PBEsol on rescaled r2SCAN geometries predicts that a free-standing 1.06 nm diameter [111] nanowire of Rh [Fm-3m] (42 atoms per repeat) (remark: not checked against measurements) has an excess energy with respect to bulk at 0 K of 0.973 eV atom⁻¹ and an excess energy normalized by the nominal surface area at 0 K of 3.03 J/m^2.